Calculated properties

Calculations on monoclinic BaVO2(AsO4) (P2_1/c) with r2SCAN, of the electrons alone, at long wavelengths yield a birefringence of 0.142 and a refractive index of 1.889.

Calculations on hexagonal Sc-Zr-Ni compound ScZrNi6 (P-6m2) with r2SCAN (remark: the magnetic order is undecided) yield a magnetic moment of 0.06 μB/atom.